Calculated properties

compound & space group & experiment & method & net magnetic moment [μB/atom] \\
\hline
Fe$_2$SiGe & P2$_1$ & FeSi0.5Ge0.5 (alloy, cubic FeSi type, P213): saturation moment per atom = 0.1 μB (polycrystal, 5 K, spontaneous moment, SQUID magnetometry) & DFT (LDA) & 0.51 \\